With LDA, we obtain for an isolated sheet of NbCoTe2 in P3m1, #156 (1 layer) (remark: doubtful) an ionization potential of 5.05 eV.

Calculations on the (100) surface of CdGe2O5 in P-1 (9.7 Å film) with HSE06 yield an ionization potential of 7.92 eV.

Calculations on a (100)-oriented film of HgTlCl (about 9 Å thick (on the ordered crystal's own axes)) with HSE06 yield an ionization potential of 5.18 eV.

With HSE06, we obtain for the (001) surface of MgRuO4 in P2/c, #13 (5.0 Å film) an ionization potential of 6.88 eV.

Calculations on Se substituting for S (site 1 of 3) in a sheet of InAlS3 (1 in 24) with HSE06 yield an ionization potential of 7.44 eV.

Calculations on the (100) surface of Cs2NiPo2 in Immm, #71 (7.9 Å film) with HISS yield an ionization potential of 2.49 eV.

With r²SCAN+rVV10, we obtain for a sheet of Zr3SSe5 in P31m (2 layers) an ionization potential of 6.08 eV.

With r2SCAN, we obtain for the (010) surface of ordered Cd0.75Zn0.25Te in Pmc21, #26 (15.6 Å film) an ionization potential of 5.46 eV.

With TASK, we obtain for the (11-20) surface of RbScTe2 in R-3m, #166 (8.5 Å film) an ionization potential of 4.39 eV.

Calculations on the (100) surface of ordered Cd0.2Hg0.4Zn0.4Te in C2, #5 (15.0 Å film) with AM05 yield an ionization potential of 5.13 eV.

Calculations on the (100) surface of KAuCl2 in C2/m, #12 (4.1 Å film) with PBEsol yield an ionization potential of 6.07 eV.

With HSE06, we obtain for the (11-20) surface of ordered In0.5Al0.5As in P3m1, #156 (4.1 Å film) an ionization potential of 5.98 eV.

With vdW-DF2, we obtain for the (10-11) surface of GaSiO3 in P-31m, #162 (10.1 Å film) an ionization potential of 7.13 eV.

Calculations on the (101) surface of Na2PdH4 in I4/mmm, #139 (12.3 Å film) with HSE06 yield an ionization potential of 5.84 eV.

Calculations on the (010) surface of SrLaCuSe3 in P21/m, #11 (8.2 Å film) with SG4 yield an ionization potential of 4.43 eV.

With PBEsol, we obtain for the (100) surface of Cu2AlBSe4 in I-4, #82 (13.4 Å film) an ionization potential of 5.50 eV.

With r²SCAN+D3(BJ)-ATM, we obtain for the (110) surface of Sr2ZnPAs in Cmc21, #36 (8.2 Å film) an ionization potential of 3.03 eV.

Calculations on an isolated sheet of ordered PtSe1.5Te0.5 with rVV10 yield an ionization potential of 5.26 eV.

With PBEsol, we obtain for an isolated sheet of HfNAt an ionization potential of 5.06 eV.

Calculations on the (11-20) surface of SrCuP in P-6m2 (18.2 Å film) with HSE06 yield an ionization potential of 3.04 eV.

With r2SCAN, we obtain for the (010) surface of ordered Hg0.25Zn0.75S0.25Te0.75 in Amm2, #38 (17.0 Å film) an ionization potential of 5.43 eV.

With r2SCAN, we obtain for the (100) surface of AgVF6 in C2/m, #12 (7.8 Å film) an ionization potential of 7.80 eV.

With HSE06+D3, we obtain for a sheet of PbZnTe2 in R3m (2 layers) (remark: doubtful) an ionization potential of 5.64 eV.

Calculations on the (110) surface of AuGeP2 in I-42d (7.8 Å film) with TASK yield an ionization potential of 5.23 eV.